First-principles data

## ZnO, pair made of substitutional Sn on the Zn site and substitutional Cu on the Zn site, charge state +2, total spin 1/2, approximate point group C1
r2SCAN on HSE06 geometries results
N↑ − N↓ summed over all Cu atoms: 0.66 electrons
N↑ − N↓ summed over all O atoms: 0.31 electrons
N↑ − N↓ summed over all Sn atoms: 0.00 electrons
N↑ − N↓ summed over all Zn atoms: 0.03 electrons